DFT results

hydroxylated monoclinic HfO2(001), with 7.6 bridging OH per nm², then modified (OH replaced by F: 0.9 per nm²), recoil ejection of HfF from the surface, collective kick of the HfF unit (shared ligands in) along the surface normal, outward, 5 Hf–O and 1 F–Hf bonds to the surface, Hf at −1.75 Å relative to the highest atom, 1.06 nm² cell, 0 K
functional: r2SCAN molecular dynamics
remark: not checked against measurements
outward kinetic energy left to the HfFO(OH) once it has escaped (estimated after a recoil of 18.57 eV): 3.00 eV
outward kinetic energy left to the HfFO(OH) once it has escaped (estimated after a recoil of 19.79 eV): 4.57 eV
outward kinetic energy left to the HfFO(OH) once it has escaped (estimated after a recoil of 22.49 eV): 7.58 eV
outward kinetic energy left to the HfFO(OH) once it has escaped (estimated after a recoil of 29.04 eV): 13.66 eV